Computed values

Task: estimate the r2SCAN result for orthorhombic ordered Cd₀.₆Zn₀.₄Se₀.₈Te₀.₂ (No. 44).
Answer: bulk modulus B 52 GPa

Task: estimate the PET-OMat-S (machine-learned potential) result for monoclinic Mn₂PbHgTe₄ (No. 12).
Answer: bulk modulus B 39 GPa

Task: estimate the MEAM (force field) result for rhombohedral Al₅NiCo₂ (No. 166).
Answer: bulk modulus B 114 GPa

Task: estimate the MACE-MPA-0 (machine-learned potential) result for tetragonal LiAu₈ (No. 139).
Answer: bulk modulus B 119 GPa

Q: What does PBEsol give for tetragonal Pd₂FeTi (No. 139)?
A: The bulk modulus B is 191 GPa.

Q: What does r2SCAN give for hexagonal Al₃Pd₂Sc (No. 191)?
A: The bulk modulus B is 129 GPa.

Q: What does HSE06 give for tetragonal Al₃Au₄La (No. 123) (on the lattice of LaAu4Ga3)?
A: The bulk modulus B is 97 GPa.

Task: estimate the PET-OMat-S (machine-learned potential) result for tetragonal Pd₄CrW (No. 123) (remark: not the ground state).
Answer: bulk modulus B 157 GPa

Q: What does PBEsol give for Ba2RuN2 (I4/mmm)?
A: The bulk modulus B is 63 GPa.

Task: estimate the HSE06 result for tetragonal ordered Ta₀.₅Nb₀.₅W₃ (No. 123).
Answer: bulk modulus B 297 GPa

Task: estimate the r2SCAN result for BaPt3B (P4mm).
Answer: bulk modulus B 140 GPa

Task: estimate the PET-OMat-S (machine-learned potential) result for RhGa2 (Fm-3m).
Answer: bulk modulus B 108 GPa

Q: What does PBEsol give for monoclinic CaOF (No. 12)?
A: The bulk modulus B is 92 GPa.

Q: What does vdW-DF2 give for rhombohedral Al₃In₄P₆Sb (No. 160)?
A: The bulk modulus B is 51 GPa.

Q: What does PET-OMat-S (machine-learned potential) give for NaInS2 (I-42d)?
A: The bulk modulus B is 31 GPa.

Task: estimate the r2SCAN result for Rb2TeO2F4 (I4/m).
Answer: bulk modulus B 14 GPa

Q: What does HSE06 give for La12Sn3Al (P4/mmm)?
A: The bulk modulus B is 42 GPa.

Q: What does r2SCAN give for MnIrCoSn (F-43m)?
A: The bulk modulus B is 184 GPa.

Task: estimate the r2SCAN result for cubic PbRhHfLi (No. 216).
Answer: bulk modulus B 129 GPa

Q: What does optB88-vdW give for tetragonal InPd₂Pt (No. 123)?
A: The bulk modulus B is 154 GPa.

Q: What does PBEsol give for HfMnRhFe (F-43m) (remark: doubtful: the cell is unstable against strain in DFT)?
A: The bulk modulus B is 193 GPa.

Q: What does PET-OMat-S (machine-learned potential) give for Mg4LaAl3 (P4/mmm) (on the lattice of Mg4LaGa3)?
A: The bulk modulus B is 60 GPa.

Q: What does PBEsol give for Nb6Mg3Ag (Amm2) (on the lattice of Nb6AgHg3)?
A: The bulk modulus B is 104 GPa.

Task: estimate the PBEsol result for Ag2InBiI6 (R3).
Answer: bulk modulus B 13 GPa